ωB97M-V//ωB97X-D3(BJ) gives gaseous RhCp(CO)(OH2) (name: aqua(carbonyl)(cyclopentadienyl)rhodium) a change in the cation's energy on relaxing from the neutral's geometry of -0.38 eV and a change in the anion's energy on relaxing from the neutral's geometry (the anion is in loosely held pieces) of -1.03 eV.
ωB97M-V//ωB97X-D3(BJ) gives gaseous IBr (name: iodine monobromide) a change in the cation's energy on relaxing from the neutral's geometry of -0.05 eV and a change in the anion's energy on relaxing from the neutral's geometry of -1.10 eV.
ωB97M-V//ωB97X-D3(BJ) gives gaseous CF2Cl (name: chlorodifluoromethyl radical) a change in the cation's energy on relaxing from the neutral's geometry of -1.58 eV and a change in the anion's energy on relaxing from the neutral's geometry of -1.39 eV.
ωB97M-V//ωB97X-D3(BJ) predicts that gaseous MoEtCl (name: chloro(ethyl)molybdenum) has a change in the cation's energy on relaxing from the neutral's geometry of -0.19 eV and a change in the anion's energy on relaxing from the neutral's geometry (the anion is rearranged) of -0.33 eV.
ωB97M-V//ωB97X-D3(BJ) predicts that gaseous [Al(NMe2)3]2 (name: tris(dimethylamido)aluminium dimer) has a change in the cation's energy on relaxing from the neutral's geometry (the cation is rearranged) of -0.75 eV.
ωB97M-V//ωB97X-D3(BJ) predicts that gaseous Hf(SH)4 (name: tetrakis(sulfanyl)hafnium) has a change in the cation's energy on relaxing from the neutral's geometry of -0.76 eV and a change in the anion's energy on relaxing from the neutral's geometry of -0.54 eV.
ωB97M-V//ωB97X-D3(BJ) predicts that gaseous Ga(NEt2)2 (name: bis(diethylamido)gallium) has a change in the cation's energy on relaxing from the neutral's geometry of -1.25 eV and a change in the anion's energy on relaxing from the neutral's geometry of -0.61 eV.
ωB97M-V//ωB97X-D3(BJ) predicts that gaseous RuF(CO)4 (name: tetracarbonylfluororuthenium) has a change in the cation's energy on relaxing from the neutral's geometry of -0.47 eV and a change in the anion's energy on relaxing from the neutral's geometry of -0.61 eV.
ωB97M-V//ωB97X-D3(BJ) predicts that gaseous NMe3 (name: trimethylamine) has a change in the cation's energy on relaxing from the neutral's geometry of -0.68 eV.
ωB97M-V//ωB97X-D3(BJ) predicts that gaseous OtBu (name: tert-butoxyl radical) has a change in the cation's energy on relaxing from the neutral's geometry (the cation is rearranged) of -4.00 eV and a change in the anion's energy on relaxing from the neutral's geometry of -0.18 eV.
ωB97M-V//ωB97X-D3(BJ) gives gaseous GaHBr (name: bromohydridogallium) a change in the cation's energy on relaxing from the neutral's geometry of -1.16 eV and a change in the anion's energy on relaxing from the neutral's geometry of -0.55 eV.
ωB97M-V//ωB97X-D3(BJ) gives gaseous SnF4(PH3) (name: tetrafluoro(phosphine)tin) a change in the cation's energy on relaxing from the neutral's geometry (the cation is in loosely held pieces) of -1.98 eV and a change in the anion's energy on relaxing from the neutral's geometry (the anion is in loosely held pieces) of -1.44 eV.
ωB97M-V//ωB97X-D3(BJ) predicts that gaseous Sr(allyl)2 (name: bis(allyl)strontium) has a change in the cation's energy on relaxing from the neutral's geometry of -0.62 eV.
ωB97M-V//ωB97X-D3(BJ) gives gaseous HfH3(SH) (name: trihydrido(sulfanyl)hafnium) a change in the cation's energy on relaxing from the neutral's geometry (the cation is rearranged) of -1.68 eV and a change in the anion's energy on relaxing from the neutral's geometry of -0.29 eV.
ωB97M-V//ωB97X-D3(BJ) gives gaseous Sn(OH) (name: hydroxotin) a change in the cation's energy on relaxing from the neutral's geometry of -0.17 eV and a change in the anion's energy on relaxing from the neutral's geometry of -0.09 eV.
ωB97M-V//ωB97X-D3(BJ) gives gaseous CoCl2(NH2) (name: amidodichlorocobalt) a change in the cation's energy on relaxing from the neutral's geometry of -0.26 eV and a change in the anion's energy on relaxing from the neutral's geometry of -0.28 eV.